Calculated properties

At the r2SCAN+rVV10 level, the etch step (*N)SiF3 + HCl(g) → *NH + SiClF3(g) (HCl breaking the last Si-N back bond; once the site has reacted with 2 HF) on a-Si3N4 with 4.3 NH2/nm² and 4.3 NH/nm² (initial d(Si-F) = 1.57, 1.58, 1.59 Å and d(Si-N) = 1.68 Å at the reacting Si, 1.68 Å bond broken, cell area 1.16 nm²) (remark: its edge-sharing tetrahedra may be unusually reactive; one patch of a glass that a learned potential made; one site of one small amorphous model; the reference surface relaxed to a lower form; the surface is metastable, as it has a lower form) shows a length of the new N-H bond in the product of 1.02 Å.